DFT results

r2SCAN predicts that Sr3Zn2Sn2 [No. 71] has a cell parameter a of 4.600 Å, a length of lattice vector b of 4.880 Å, a unit-cell edge length c of 19.32 Å, a calculated density of 4.831 g/cm^3, a mean nearest-neighbour distance of 2.938 Å and a shortest interatomic distance of 2.469 Å.

r2SCAN predicts that Ga3AlPAs3 [Pmm2] has a cell parameter a of 3.971 Å, a length of lattice vector b of 7.946 Å, a unit-cell edge length c of 5.616 Å, a calculated density of 4.609 g/cm^3, a mean nearest-neighbour distance of 2.412 Å and an average nearest-neighbor distance around P (CN = 4) of 2.384 Å.

r2SCAN gives substitutional Sr on the Ba site (Sr_Ba) in Ba2Mg3Ag [No. 166] (1 of 8 replaced) a cell parameter a of 6.356 Å, a unit-cell edge length c of 16.11 Å, an average distance from the dopant site to its 16 nearest neighbors of 3.780 Å and a relative variation of the volume per atom of -1.196 %.

r2SCAN gives CoCu2Al2 [No. 107] a cell parameter a of 2.958 Å and a unit-cell edge length c of 13.96 Å.